Calculated properties

BaCrP2O7 (P-1) / r2SCAN+U / shear modulus 31 GPa / Young's modulus 79 GPa
Bi2 K1 Li4 Mg2 Sb1 (R3m, No. 160), temperature: 600, bands: hse06, carriers: electrons, doping: 19 / strained cells' stresses (r2SCAN+rVV10) / longitudinal modulus, as AMSET was given it 52 GPa
GeSi (R-3m) / DFT-r2SCAN / lattice thermal conductivity along a at 300 K by the Boltzmann equation in r2SCAN 71.29 W/(m K) / lattice thermal conductivity along b at 300 K by the Boltzmann equation in r2SCAN 71.29 W/(m K) / lattice thermal conductivity along c at 300 K by the Boltzmann equation in r2SCAN 55.41 W/(m K) / free path beyond which half of the heat is carried at 300 K by the Boltzmann equation in r2SCAN 228.1 nm / mean lattice thermal conductivity with one isotope of each element at 300 K by the Boltzmann equation in r2SCAN 75.66 W/(m K) / share of the heat-carrying phonons' scattering that is by four-phonon collisions at 300 K by the Boltzmann equation in r2SCAN 7.5 %
La2 O2 Te1 (I4/mmm, No. 139), (1 0 2) slab / DFT-r2SCAN / surface energy 0.8 J/m2